DFT results

With SevenNet-l3i5 (machine-learned potential), we obtain for LaTiPt2Zn [I-4m2] (+2.25% biaxial strain in the (100) plane, other dimensions held) (remark: without LO-TO splitting) a highest zone-center phonon of 183 cm-1.
Calculations on cesium calcium iridium hydride (CsCaIrH6) [#216] with rev-vdW-DF2 (remark: without LO-TO splitting) yield a highest zone-center phonon of 1949 cm-1.
With DFT (PBEsol), we obtain for orthorhombic LaScO3 [Pnma] (+2.4% uniaxial strain along [010], other dimensions held) (remark: without LO-TO splitting) a highest zone-center phonon of 641 cm-1.
Calculations on Hf2SSe2Te [#156] with rVV10 (remark: without LO-TO splitting) yield a highest zone-center phonon of 281 cm-1.
Calculations on calcium cadmium zinc selenide (Ca2CdZnSe4) [#38] with DFT (PBEsol) (remark: without LO-TO splitting) yield a highest zone-center phonon of 235 cm-1.
With PET-OMat-S (machine-learned potential), we obtain for scandium copper gallium oxide (ScCu2GaO4) [#164] (remark: without LO-TO splitting) a highest zone-center phonon of 718 cm-1.
Calculations on magnesium zinc cadmium selenide (Mg2ZnCdSe4) [#82] with vdW-DF-C09 (remark: without LO-TO splitting) yield a highest zone-center phonon of 310 cm-1.
With PET-OMat-S (machine-learned potential), we obtain for Ag2AsS3 [#44] (remark: without LO-TO splitting) a highest zone-center phonon of 347 cm-1.
Calculations on YScAl2N4 [P2/m] with PET-MAD-S 1.6 (machine-learned potential) (remark: without LO-TO splitting) yield a highest zone-center phonon of 721 cm-1.
With BEEF-vdW, we obtain for tantalum cobalt sulfide (TaCo3S4) [#215] (remark: not the ground state; doubtful: the cells may be in different spin or electronic states, so their differences needn't come from the stated change; without LO-TO splitting) a highest zone-center phonon of 390 cm-1.
With PET-MAD-S 1.6 (machine-learned potential), we obtain for the Li-Ga compound Li2Ga [#63] (uniaxial [010] strain of +2%, laterally clamped) (remark: without LO-TO splitting) a highest zone-center phonon of 404 cm-1.
Calculations on silver bismuth tungsten oxide (AgBiW2O8) [#2] with HSEsol (remark: without LO-TO splitting) yield a highest zone-center phonon of 922 cm-1.
Calculations on cesium rubidium sulfide (CsRbS) [#216] with PET-MAD-S 1.6 (machine-learned potential) (remark: without LO-TO splitting) yield a highest zone-center phonon of 138 cm-1.
Calculations on CaLiAuAl [Cmc21] with DFT (PBEsol) (remark: without LO-TO splitting) yield a highest zone-center phonon of 371 cm-1.
Calculations on indium gallium nitride (In2GaN3) [#164] with r2SCAN meta-GGA (remark: without LO-TO splitting) yield a highest zone-center phonon of 585 cm-1.
Calculations on lanthanum yttrium copper sulfide (LaYCu2S4) [#164] with DFT (PBEsol) (remark: without LO-TO splitting) yield a highest zone-center phonon of 442 cm-1.